| Compound | Space group | System | Method | Remark | Result |
|---|---|---|---|---|---|
| reaction TiCl4(g) + 2 SiCl4(g) + 6 H2(g) → TiSi2(s) + 12 HCl(g) | - | - | ωB97M-V with measured sublimation enthalpies and rev-vdW-DF2's formation energy of the solid | this method missed its lab check | reaction enthalpy at 298 K 8.08 eV |
| isolated system of one neutral nitrogen atom and one neutral argon atom | - | lowest-lying state found, taken as positive with the positive pole at Ar | scalar-relativistic r²SCAN | - | dipole moment (1.4 Å apart) 3.12 D; dipole moment (1.5 Å apart) 3.14 D; dipole moment (1.6 Å apart) 3.05 D; dipole moment (1.8 Å apart) 2.71 D; dipole moment (2 Å apart) 0.95 D; dipole moment (2.2 Å apart) 0.62 D |
| reaction Pt(MeCp)(CH3)3(g) + SiH3N(CH3)2(g) → PtSi(s) + cyclo[C(CH2)CHCHCHCH](g) + CH3NCH2(g) + 3/2 C2H4(g) + 4 H2(g) | - | - | ωB97M-V with measured sublimation enthalpies and rev-vdW-DF2's formation energy of the solid | this method missed its lab check | reaction enthalpy at 298 K 0.82 eV |
| (0001) face of β-Si3N4 with 6.0 × 10¹⁴ NH2/cm² and 6.0 × 10¹⁴ NH/cm² | - | recoil ejection of NH2 from the surface, 1.50 nm² cell, 0 K, initial velocity along the outward normal given to the whole NH2 unit, which is anchored by 1 N-Si bond and whose N sits 0.86 Å below the top atom | r²SCAN molecular dynamics | not checked against measurements | outward kinetic energy left to the NH2 once it has escaped (estimated after a recoil of 5.573 eV) 0.01 eV; outward kinetic energy left to the NH2 once it has escaped (estimated after a recoil of 5.88 eV) 0.38 eV; outward kinetic energy left to the NH2 once it has escaped (estimated after a recoil of 6.995 eV) 1.54 eV |
| copper (Cu) | Fm-3m | N atoms randomly occupying interstitial sites, c = 5.8/100 per lattice site | PBEsol | - | root-mean-square displacement of the atoms from their lattice sites 0.08 Å; largest principal strain against the perfect crystal at equal volume (in any cell, uncertain by up to 2 points) 0.5 %; mean number of Cu neighbors of an interstitial 6 |
| glassy InGaZnO4 | - | In atom (bonded to 5 O; to 6 O without the defect; 2.49 Å from the defect) at an O vacancy holding two H (charge 0; as two H on metals; the missing O was bonded to 1 In, 1 Ga and 1 Zn; nearest metals Ga at 1.9 Å, Zn at 2.3 Å, In at 2.5 Å, Ga at 2.8 Å and Ga at 3.1 Å) | LAK on r²SCAN geometries | such values missed their lab check, which had only other elements; a learned potential made the glass; includes a lasting rearrangement of the glass | quadrupole coupling C_Q of ¹¹⁵In 252 MHz |
| gallium(III) phosphide (GaP) | F-43m | Sb substituting for Ga at the (110) antiphase boundary, after in-plane rigid-body translation from the ideal configuration, in the 0 charge state | r²SCAN (VASP) | not checked against measurements; the reference site may not be converged | segregation energy (on the site nearest the fault plane, negative if bound) -0.731 eV |
| clean Ru(0001) + 7.9 Cl/nm² | - | recoil ejection of Cl from the surface, PKA: outermost Cl with 3 Cl–Ru bonds to the surface, direction: outward normal, cell: 0.76 nm², temperature: 0 K | r²SCAN molecular dynamics | not checked against measurements | outward kinetic energy left to the Cl once it has escaped (estimated after a recoil of 3.513 eV) 0.16 eV; outward kinetic energy left to the Cl once it has escaped (estimated after a recoil of 4.802 eV) 1.47 eV |
| interstitial H near the interface of SiO2 on Si(001) under 1.5% biaxial compression | - | 0.5 Å into the amorphous SiO2 from interface 1, bonded to 1 Si at charge +1, bonded to 1 Si at charge -1, Fermi level at the VBM of Si, against H2 molecules | HSE06 | one site in one model; a lower state of another sort isn't counted; not checked against measurements | formation energy (charge -1) 2.06 eV |
| Ti in place of one Si atom 4.2 Å below the Ru/Si-terminated CsCl-type RuSi(110) surface | - | - | BEEF-vdW on rescaled rev-vdW-DF2 geometries | the same calculation in rev-vdW-DF2 missed its lab check on pure metals | substitution energy (Ti taken from solid Ti, Si returned to solid Si) -0.91 eV |
| gaseous Ru(C2H4)⁺ | - | cation of: (ethylene)ruthenium | ωB97M-V//ωB97X-D3(BJ) | - | ground-state spin multiplicity 4 |
| Wulff-shaped particle of anatase (I41/amd) TiO2 | - | with water at a chemical potential of -1.0 eV from a free molecule's energy at 0 K, from bulk and surface energies alone | r²SCAN+rVV10 | this method missed its lab check; probably wrong, as the bulk phases come out in the wrong order | equivalent sphere diameter above which it is more stable than the rutile (P42/mnm) phase (at that phase's density) 2.6 nm |
| aqueous-phase oxidation of SiH2(OH)-SiH2F (a model cluster for silicon) by HO2⁻ at the Si-Si bond | - | 3 additional explicit water molecules, 1 M etchant, stepwise oxidation | ωB97M-V/C-PCM//B3LYP-D4 | this method missed its lab check | Gibbs energy of the reactant complex relative to the separated reactants (25 °C) -27.9 kJ/mol; Gibbs energy of the first transition state relative to the separated reactants (Si-O forms and 2 H transfers, 25 °C) -3.8 kJ/mol; Gibbs energy of the intermediate relative to the separated reactants (with the bond whole, 25 °C) -46.1 kJ/mol; Gibbs energy of the second transition state relative to the separated reactants (Si-O forms, Si-Si breaks, O-O breaks and 3 H transfers, 25 °C) -19.1 kJ/mol; Gibbs energy of the product complex relative to the separated reactants (25 °C) -613.1 kJ/mol |
| CHCO* → CH* + CO* on Pt(111) | - | - | RPBE//rev-vdW-DF2 | not checked against measurements | reaction energy (each species adsorbed separately) -0.95 eV |
| O diffusion along the Σ13 (510)[001] symmetric tilt grain boundary in bcc Mo | - | - | r²SCAN | this method missed its lab check | energy of the substitutional O above the most stable state of O there 1.05 eV; energy of the interstitial O above the most stable state of O there 0.00 eV |
| ordered Si0.5Ge0.5 | F-43m | Ge primary knock-on atom (PKA), 144-atom simulation box at 0 K, individual trajectory at recoil energy 17.2 eV, 4 bonded Si neighbours, impulse along [-0.08 -1 -0.75] at 33° to the direction towards one of them, Ge atom 3.9 Å forward along the recoil axis and 0.6 Å off it | r²SCAN molecular dynamics | - | kinetic energy of the struck atom (at 6.34 fs) 15.95 eV; kinetic energy of the struck atom (at 8.07 fs) 15.16 eV; kinetic energy of the struck atom (at 11.67 fs) 13.08 eV; kinetic energy of the struck atom (at 17.68 fs) 9.87 eV; kinetic energy of the struck atom (at 26.45 fs) 7.76 eV; kinetic energy of the struck atom (at 39.77 fs) 5.05 eV |
| a-SiO2 (4.1 OH/nm²) | - | band of the O-H stretch of hydrogen-bonded OH bonded to Si (2 modes per cell) at the reacting site after the step O-H* + Si(nPr)(OMe)3 → O-Si(nPr)(OMe)2* + MeOH, cell area 1.5 nm² | PBEsol | not checked against measurements; one small patch, and a learned potential made the glass; the product may have lower forms | infrared intensity (per cell, field normal to the surface) 690 km/mol |
| gaseous GaCl(NH3) | - | name: amminechlorogallium | B2GP-PLYP-D3(BJ)//ωB97X-D3(BJ) | not checked against measurements | vertical ionization energy 8.73 eV; adiabatic ionization energy 8.05 eV |
| alpha-quartz germania | - | vacancy–vacancy defect pair (V_O–V_O), charge -1, spin 1/2, about C2 symmetry, nucleus: Ge with 3 O at 1.80 to 1.82 Å, 2.74 Å from the atom with the most spin, mean of 2 alike | r²SCAN on HSE06 geometries | the isotropic part lacks core polarization | isotropic ⁷³Ge hyperfine coupling a -404 MHz; axial ⁷³Ge hyperfine coupling b (A∥ = a + 2b) -5.94 MHz |
| Al(CH3)2F(ads) → Al(CH3)2(ads) + F(ads) on IrAl(110) with mixed Al/Ir termination | - | - | RPBE//rev-vdW-DF2 | - | activation barrier from the adsorbed reactant 1.23 eV; energy of the transition state relative to the gas-phase reactant 0.14 eV |
| Cl_ad on the Si-terminated tetragonal WSi2(112) slab already carrying Si adatoms at an areal density of 14.5 nm⁻² | - | surface cell area 1.24 nm² | rev-vdW-DF2 | the surface itself rearranges; the search may have missed a lower arrangement of the layer | shortest bond from adsorbate Cl to surface Si 2.10 Å |
| isolated system of one neutral mercury atom and one neutral lead atom | - | vs. E_cm, classical scattering on the repulsive part of V(r), lowest state found | scalar-relativistic r²SCAN | not checked against measurements | momentum-transfer cross section (at 100 eV) 6.31 Å²; momentum-transfer cross section (at 300 eV) 4.22 Å²; momentum-transfer cross section (at 1000 eV) 2.48 Å²; momentum-transfer cross section (at 3000 eV) 1.43 Å² |
| clean (100)-oriented TiN surface | - | MoO2Cl2 adsorbed on a full inhibitor layer of acetylacetone (enol) (bound by Hacac → C5H7O2* + ½ H2; 3.4 per nm²), 1.78 nm² supercell | transition-state theory on rev-vdW-DF2//r²SCAN+rVV10 | not checked against measurements; the adsorbed precursor is ionized, so this holds only at about one per cell; with estimated vibrations | Arrhenius activation energy of molecular desorption (400 °C) 0.73 eV; log10 of the rate constant of molecular desorption in s⁻¹ (250 °C) 9.3; log10 of the rate constant of molecular desorption in s⁻¹ (400 °C) 11.0; log10 of the rate constant of molecular desorption in s⁻¹ (550 °C) 11.9 |
| gas-phase reaction ZnH(NiPr2)⁻ → ZnH + NiPr2⁻ | - | - | ωB97M-V//ωB97X-D3(BJ) | not checked against measurements; the ion is at best metastable | dissociation energy at 0 K 1.98 eV |
| Cu substituting for Sc at the Σ11 (113)[1-10] symmetric tilt grain boundary in L12 Al3Sc | - | 0.9 solute atoms per nm² | PBEsol | not checked against measurements | segregation energy from the same sort of site in bulk Al3Sc (negative if bound) (most stable site) -1.00 eV |
| oxygen-deficient Ga-doped rutile TiO2 (2 Ti-site Ga and 1 O vacancy in 12 f.u.) | - | most stable arrangement identified, unstressed, Pmm2 (No. 25) | r²SCAN+rVV10 | not checked against measurements | mean bond length of Ti 1.947 Å; shortest bond of Ti 1.817 Å; effective coordination number of Ti 5.8; largest displacement of Ti from its ideal site 0.39 Å; mean bond length of Ga 1.909 Å; shortest bond of Ga 1.868 Å |
| hydrogen-terminated silicon (111) surface with a single hydrogen atom on every outermost silicon atom | - | ordered monolayer of the alkene C20H40 (Si-H* + R-CH=CH2 → Si-CH2CH2R*, R = octadecyl), Γ = 5.21 molecules nm⁻², 2/cell | rev-vdW-DF2 | - | number of gauche bonds in the tails 0 per cell; mean number of bonds to the surface 1 per molecule; mean bond length from the molecule's C to the surface's Si 1.94 Å |
| CCCCC(ads) → CCC(ads) + C2(ads) on IrSi(011) with Si termination, axes b < a < c | - | - | RPBE//rev-vdW-DF2 | - | activation barrier from the adsorbed reactant 1.47 eV |
| monoclinic (P21/c) ZrO2 with Tb on 6.25% of the cation sites and compensating vacancies on 1.56% of the O sites | - | stress-free, one quasi-random Zr30Tb2O63 cell | r²SCAN+rVV10 | not checked against measurements | mean optical permittivity 4.80 |
| a free-standing (100) film of 6 cation layers cut from antipolar orthorhombic (Pbca) Hf0.5Zr0.5O2 | - | indexed on a 10.0 × 5.2 × 5.1 Å cell, Hf and Zr in alternate planes, with 4 H2O taken up on each face per 27 Å² cell | PBEsol on r²SCAN+rVV10 geometries | not checked against measurements | energy relative to the bulk monoclinic (P21/c) phase and free H2O at 0 K -250.4 meV per cation; energy of the crystal that it was cut from relative to the bulk monoclinic (P21/c) phase 40.9 meV per cation |
| aqueous cleavage of the Si-O bond of SiH-O at a corner of the cage Si4O6, whose other corners bear H (a cluster model of hydrogen silsesquioxane) by water (helped by H3PO4) | - | microsolvated by 3 extra waters, 1 mol/L etchant, associative route | LC-ωPBE-D3(BJ)/SMD//B3LYP-D4 | this method missed its lab check | Gibbs energy of the reactant complex relative to the separated reactants (25 °C) 27.6 kJ/mol; Gibbs energy of the first transition state relative to the separated reactants (Si-O forms, 25 °C) 33.8 kJ/mol; Gibbs energy of the first intermediate relative to the separated reactants (adduct, 25 °C) 20.8 kJ/mol; Gibbs energy of the second transition state relative to the separated reactants (Si-O forms, 25 °C) 49.0 kJ/mol; Gibbs energy of the second intermediate relative to the separated reactants (adduct, 25 °C) 39.4 kJ/mol; Gibbs energy of the third transition state relative to the separated reactants (Si-O breaks, 25 °C) 54.2 kJ/mol |
| L10 PdZn | P4/mmm | - | PBEsol + Boltzmann transport with electron-phonon scattering | the same calculation in r2SCAN missed its lab check on Hall coefficients for a constant mean free path; so anisotropic that a polycrystal's value can lie far from the mean | ordinary weak-field Hall coefficient at 295 K (negative if electron-like) (field along a) 0.099 ×10⁻¹⁰ m³/C; ordinary weak-field Hall coefficient at 295 K (negative if electron-like) (field along c) 1.40 ×10⁻¹⁰ m³/C; ordinary weak-field Hall coefficient at 295 K (negative if electron-like) (averaged over directions) 0.533 ×10⁻¹⁰ m³/C; phonon-limited Hall mobility at 295 K (from the means over directions) 15 cm²/(V s) |